Compound  Space group  System  Theory  Result
monoclinic Na2LaScSeS3  Pm, no. 6  -1% equibiaxial strain in (010)  PET-OMat-S (machine-learned potential)  strain energy E_s 1.317 meV/atom; half-trace of the in-plane stress tensor (compression negative) -0.896 GPa
monoclinic Ti4MoWAl6  C2/m, no. 12  +0.8% uniaxial deformation along [010]  PET-OMat-S (machine-learned potential)  strain energy E_s 0.416 meV/atom; uniaxial stress (tension positive) 1.082 GPa
ScRhAu2  P4/mmm  +3% uniaxial strain along [110]  PET-MAD-S 1.6 (machine-learned potential)  strain energy E_s 3.871 meV/atom; uniaxial stress (tension positive) 2.477 GPa
rutile SnO2  P42/mnm  -3% biaxial strain in the (110) plane  mBEEF  strain energy E_s 46.76 meV/atom; half-trace of the in-plane stress tensor (compression negative) -20.24 GPa